With r²SCAN+rVV10, we obtain for a free-standing (101) film of 8 cation layers cut from polar orthorhombic (Pca21) Hf0.5Zr0.5O2 (polar axis c, Hf and Zr in alternate planes, at +1.5% biaxial strain, with 1 × (OH⁻ added on the positive face and H⁺ added on the negative face) per 38 Å² cell) (remark: not checked against measurements; sensitive to the arrangement of H; the k-mesh can miss a band edge) a bulk-referenced electron affinity (positive polarization face) of 2.99 eV and an electron affinity χ of the negatively poled surface, referenced to the bulk conduction band minimum of 1.46 eV.